Calculated properties

RPBE on r²SCAN+rVV10 geometries run on a shorted capacitor of polar (Pca21) Hf0.5Zr0.5O2 (001) between Ti-ended TiN(111) electrodes, 8 cation planes thick, ordered alloy, rock-salt TiN strained to fit the film, single domain, polarization counted from cubic fluorite, with Sn in place of all the outermost cations at its top interface (remark: not checked against measurements; an interface reacted) finished: up-minus-down polarization difference in n-type SBH, averaged over both electrodes = -0.21 eV, up-polarity energy with respect to down polarity = -1.17 J/m²
RPBE on r²SCAN+rVV10 geometries run on short-circuited SrRuO3/PbTiO3/SrRuO3 (001) capacitor with a tetragonal P4mm film and RuO2-terminated electrodes, film of 17 cation layers ending in PbO, SrRuO3 (cubic perovskite) electrodes matched to the film's in-plane lattice, ideal abrupt monodomain model, Ca substituted for every terminal cation at the top interface (remark: not checked against measurements; sensitive to spin; a band edge is near the Fermi level in r2SCAN+rVV10, so carriers may spill into the film) finished: up-minus-down polarization difference in n-type SBH, averaged over both electrodes = -0.13 eV
r²SCAN+rVV10 run on hexagonal wurtzite Al0.67Sc0.33N(0001) slab between the Ti-terminated (111) surfaces of two TiN electrodes shorted together, 8 cation planes thick, ordered alloy with zigzag chains of the rarer cation, rock-salt TiN strained to fit the film, single domain, with Mg in place of all the outermost cations at its top interface (remark: not checked against measurements; the electrode is strained by up to 5.6%; an interface reacted) finished: up-minus-down polarization difference in n-type SBH, averaged over both electrodes = -0.80 eV, up-polarity energy with respect to down polarity = 0.49 J/m², bias VTE on the top electrode for degenerate ±P states (linear approximation) = -0.22 V
LDA on r²SCAN+rVV10 geometries run on short-circuited Pt(111)/wurtzite Al0.67Sc0.33N(0001)/Pt(111) capacitor, 8 cation planes thick, ordered alloy with zigzag chains of the rarer cation, fcc Pt strained to fit the film, abrupt single-domain model, with Ga in place of all the outermost cations at its top interface (remark: not checked against measurements) finished: up-minus-down polarization difference in n-type SBH, averaged over both electrodes = 0.09 eV, up-polarity energy with respect to down polarity = -0.54 J/m²
RPBE on r²SCAN+rVV10 geometries run on shorted metal-ferroelectric-metal structure of Pca2_1 Hf0.5Zr0.5O2(001) with W(110) as top and bottom electrodes, 8 cation planes thick, ordered alloy, bcc W strained to fit the film, abrupt single-domain model, polarization counted from cubic fluorite, with Hf in place of all the outermost cations at its top interface (remark: not checked against measurements) finished: up-minus-down polarization difference in n-type SBH, averaged over both electrodes = -0.02 eV, up-polarity energy with respect to down polarity = 0.03 J/m²
RPBE on r²SCAN+rVV10 geometries run on ferroelectric t-PbZr0.5Ti0.5O3(001) (P4mm) between (001)-oriented aluminum plates with no voltage across them, 16 cation planes thick, ending in (Zr,Ti)O2 below and PbO above, ordered alloy, fcc Al strained to fit the film, abrupt single-domain model (remark: not checked against measurements; an electrode reconstructed; carriers spilled into the film in r2SCAN+rVV10, so barriers and fields reflect a pinned band edge, not the interface) finished: up-minus-down polarization difference in n-type SBH, averaged over both electrodes = -0.56 eV
LDA on r²SCAN+rVV10 geometries run on a shorted capacitor of polar (Pca21) Hf0.5Zr0.5O2 (001) between Mo(110) electrodes, 8 cation planes thick, ordered alloy, bcc Mo strained to fit the film, abrupt single-domain model, polarization counted from cubic fluorite, with Nb in place of the metal of the electrode's first plane at its top interface (remark: not checked against measurements) finished: up-minus-down polarization difference in n-type SBH, averaged over both electrodes = 0.04 eV, up-polarity energy with respect to down polarity = 0.33 J/m²
TASK on r²SCAN+rVV10 geometries run on shorted metal-ferroelectric-metal structure of Pca2_1 HfO2(111) with Ru(0001) as top and bottom electrodes, 6 cation planes thick, hcp Ru strained to fit the film, abrupt single-domain model, polarization counted from cubic fluorite, with 1/2 O removed for each outermost cation at its top interface (remark: not checked against measurements) finished: up-minus-down polarization difference in n-type SBH, averaged over both electrodes = -0.22 eV
LDA on r²SCAN+rVV10 geometries run on a shorted capacitor of polar (Pca21) Hf0.5Zr0.5O2 (111) between Ir(111) electrodes, 6 cation planes thick, ordered alloy, fcc Ir strained to fit the film, abrupt single-domain model, polarization counted from cubic fluorite, with 1/2 H added for each outermost cation at its top interface (remark: not checked against measurements) finished: up-minus-down polarization difference in n-type SBH, averaged over both electrodes = -0.16 eV, up-polarity energy with respect to down polarity = 0.00 J/m²